We ran LAK on r2SCAN geometries on an O atom (bonded to 2 In and 1 Zn; 3.74 Å from the defect) at interstitial H (charge +1; as a hydroxyl; nearest metals Ga at 2.4 Å, In at 2.7 Å, Zn at 2.9 Å, In at 2.9 Å and Zn at 3.2 Å) in low-density amorphous InGaZnO4 (4.75 g/cm³) (remark: such values missed their lab check; a learned potential made the glass) and found that its C_Q(¹⁷O) is 4.64 MHz.